First-principles data

formula  symmetry  system  method  result
GaZn<sub>2</sub>Ir<sub>4</sub>Ti  P4/mmm  Nb substitutional on Ti, on 1 of 4 sublattice sites  PBEsol  substitution energy 0.93 eV
Cu<sub>2</sub>ScY(110)  P4/mmm  4.7 Å thick film  HISS  calculated energy band gap 0.00 eV
Ag<sub>2</sub>AuPt(010)  C2/m  7.1 Å thick film  HSE06  calculated energy band gap 0.00 eV
Ti<sub>6</sub>ZrSb<sub>6</sub>  P6/mmm  -  PBEsol  formation energy per atom -0.64 eV per atom
InSr<sub>3</sub>O  Pm-3m  Ga substitutional on In, on 1 of 8 sublattice sites  PBEsol  substitution energy 0.39 eV
ZrGeSiN₄  I2₁2₁2₁, orthorhombic  -  r²SCAN  unit cell dimension a 6.029 angstrom; cell parameter along the b axis 7.076 angstrom; c-axis lattice parameter 7.343 angstrom
MoSi<sub>5</sub>C<sub>6</sub>  P3m1  Sb substitutional on Si (site 4 of 5), on 1 of 20 sublattice sites  PET-MAD-S 1.6 (machine-learned potential)  substitution energy 3.77 eV
YScCu2Ga2  P-3m1  Al substituting for Ga, 1 in 12  r²SCAN  unit cell dimension a 4.262 angstrom; c-axis lattice parameter 6.800 angstrom; average distance from the impurity site to the 3 nearest atoms 2.451 angstrom; atomic volume change ΔΩ/Ω<sub>0</sub> 0.251 %